Simulation summary

formula, symmetry, case, theory, remark, result
Na2Er2B2TeO10, "P21/c, No. 14", -, r²SCAN, -, mean on site force constant (Na) 43 N/m; mean on site force constant (Er) 265 N/m; mean on site force constant (B) 625 N/m; mean on site force constant (Te) 770 N/m; mean on site force constant (O) 291 N/m
SrSn4Te5, "Immm, No. 71", conduction-band electrons, r2SCAN + SOC, "The undoped crystal's own electrons and holes change the coefficient by 10 μV/K or more up to 10¹⁸ per cm³ at 600 K and up to 10¹⁹ at 900 K, and the second set's often at heavier doping and lower temperature too. Those values hang on the gap, and on giving electrons and holes the same relaxation time. r2SCAN usually makes a gap too narrow. HSE06 gives these bands a gap of 0.48 eV", Seebeck coefficient at 900 K (doping 1e+18 per cm³) -43 μV/K; Seebeck coefficient at 900 K (doping 1e+19 per cm³) -296 μV/K; Seebeck coefficient at 900 K (doping 1e+20 per cm³) -248 μV/K; Seebeck coefficient at 900 K (doping 1e+21 per cm³) -127 μV/K
ScGeSbO6, "P42nm, No. 102", -, r²SCAN, signs depend on the cell's orientation, second-harmonic coefficient (d33) -0.68 pm/V; second-harmonic coefficient (d31) 0.59 pm/V
CaMg5Se6, "C2/m, No. 12", hole-type charge carriers, r2SCAN + SOC, -, Seebeck coefficient at 600 K (doping 1e+18 per cm³) 639 μV/K; Seebeck coefficient at 600 K (doping 1e+19 per cm³) 441 μV/K; Seebeck coefficient at 600 K (doping 1e+20 per cm³) 249 μV/K; Seebeck coefficient at 600 K (doping 1e+21 per cm³) 99 μV/K